DFT results

r2SCAN+rVV10 predicts that Sc2MgN (P63/mmc) has a density of states within about 0.2 eV of the Fermi level of 0.927 states/eV per atom.
SCAN+rVV10 gives the (100) surface of Rh2Si (Pnma) (10.7 Å film) a density of states within about 0.2 eV of the Fermi level of 0.727 states/eV per atom.
vdW-DF3-opt2 gives the (10-10) surface of Hf2Ni4ZnGa (P-3m1) (10.5 Å film) a density of states within about 0.2 eV of the Fermi level of 0.580 states/eV per atom.
PBEsol gives the (100) surface of W3Mo (P4/nmm) (7.9 Å film) a density of states within about 0.2 eV of the Fermi level of 1.294 states/eV per atom.
PBEsol predicts that a (110)-oriented surface of RhCaP (I41md) (10.2 Å film) has a density of states within about 0.2 eV of the Fermi level of 0.436 states/eV per atom.
HSE06 gives a (100) film of HfTaSi (about 11 Å thick (on the ordered crystal's own axes), with Nb for the outermost Ta) a density of states within about 0.2 eV of the Fermi level of 0.571 states/eV per atom.
PBEsol predicts that a (100)-oriented surface of In3Ag7 (C2/m) (14.6 Å film) (remark: doubtful) has a density of states within about 0.2 eV of the Fermi level of 0.349 states/eV per atom.
LDA predicts that a (11-20)-oriented surface of AlAuNb (P-6m2) (10.9 Å film) has a density of states within about 0.2 eV of the Fermi level of 0.708 states/eV per atom.
r²SCAN gives Cu3AgNi (R3m) a density of states within about 0.2 eV of the Fermi level of 0.441 states/eV per atom, a spin polarisation near the Fermi level of -28.00 % and a largest spin moment on one atom of 0.475 μB.
r²SCAN gives a (110)-oriented surface of AlRh2Ta (P4/mmm) (10.2 Å film) a density of states within about 0.2 eV of the Fermi level of 0.642 states/eV per atom.
SOGGA gives a (110) film of TaPt (about 9 Å thick ({11-22} on the underlying hexagonal axes), with Cu for the outermost Pt) a density of states within about 0.2 eV of the Fermi level of 0.763 states/eV per atom.
LDA gives a (110)-oriented surface of full-Heusler PbPd2Sc (4.7 Å film) a density of states within about 0.2 eV of the Fermi level of 0.645 states/eV per atom.
PBEsol predicts that the (001) surface of Ti2Au (I4/mmm) (22.3 Å film) has a density of states within about 0.2 eV of the Fermi level of 1.038 states/eV per atom.
r²SCAN gives MoVNb2 (F-43m) a density of states within about 0.2 eV of the Fermi level of 1.171 states/eV per atom and a mean Fermi velocity of 4.979 10⁵ m/s.
HSE06 predicts that a (100)-oriented surface of TiNi (P21/m) (5.6 Å film) has a density of states within about 0.2 eV of the Fermi level of 0.515 states/eV per atom.
TASK predicts that the (110) surface of ZrAu2Ga (Fm-3m) (4.6 Å film) has a density of states within about 0.2 eV of the Fermi level of 0.643 states/eV per atom.
r²SCAN gives L21 GaCu2Sc a density of states within about 0.2 eV of the Fermi level of 0.317 states/eV per atom and a mean Fermi velocity of 6.461 10⁵ m/s.
LDA predicts that a (110)-oriented film of Ag7Pt3 (about 9 Å thick ({111} on the underlying cubic axes)) has a density of states within about 0.2 eV of the Fermi level of 0.534 states/eV per atom.
v2-sregTM predicts that a (010)-oriented surface of AgIrMoW (Pmm2) (15.7 Å film) has a density of states within about 0.2 eV of the Fermi level of 0.801 states/eV per atom.
r2SCAN-L predicts that Al3GaN3Sb (P3m1) has a density of states within about 0.2 eV of the Fermi level of 0.134 states/eV per atom.
LDA predicts that Al3NiPt2Hf3 (P-62m) has a density of states within about 0.2 eV of the Fermi level of 0.297 states/eV per atom.
r²SCAN predicts that a (110)-oriented surface of TaY4N5 (I4) (5.3 Å film) has a density of states within about 0.2 eV of the Fermi level of 0.508 states/eV per atom.
HSE06 predicts that a (101)-oriented surface of W5Si3-type V5Si3 (10.4 Å film) has a density of states within about 0.2 eV of the Fermi level of 0.404 states/eV per atom.
r²SCAN gives a (001)-oriented surface of InPt4 (Imma) (20.8 Å film) a density of states within about 0.2 eV of the Fermi level of 0.711 states/eV per atom.
HSE06 predicts that the (001) surface of PtPd4Cu4 (I4/mmm) (3.7 Å film) has a density of states within about 0.2 eV of the Fermi level of 0.560 states/eV per atom.
r²SCAN predicts that a (110)-oriented surface of HfScGe4 (Amm2) (8.0 Å film) has a density of states within about 0.2 eV of the Fermi level of 0.428 states/eV per atom.
HISS predicts that a (11-20)-oriented surface of AgPt3 (R-3m) (5.5 Å film) has a density of states within about 0.2 eV of the Fermi level of 0.511 states/eV per atom.
PBEsol predicts that a (100)-oriented surface of Y3CBi (P4/mbm) (10.3 Å film) has a density of states within about 0.2 eV of the Fermi level of 0.857 states/eV per atom.
WC gives a (100)-oriented surface of InPdZr6 (I4/mmm) (8.8 Å film) a density of states within about 0.2 eV of the Fermi level of 1.228 states/eV per atom.
HSE06 gives a (101)-oriented surface of Bi3Pd4 (I4/mmm) (7.0 Å film) a density of states within about 0.2 eV of the Fermi level of 0.379 states/eV per atom.
rev-vdW-DF2 predicts that Rh4Sc (I4/m) has a density of states within about 0.2 eV of the Fermi level of 1.037 states/eV per atom.
mBEEF predicts that the (100) surface of HfZrCoAs (P21/m) (9.9 Å film) has a density of states within about 0.2 eV of the Fermi level of 0.672 states/eV per atom.